First-principles data

compound & system & functional & remark & mean ICOHP of the intact back bonds to Ge before the modification (surface Ge bonded to 1 O of the added atoms) [eV] & mean ICOHP of the intact back bonds to Ge after the modification (surface Ge bonded to 1 O of the added atoms) [eV] \\
\hline
Ge(110), with one H on each top Ge atom, after adsorbing 8.8 O per nm² & 1.36 nm² cell & r2SCAN+rVV10 & from a provisional projection & -5.32 & -5.27 \\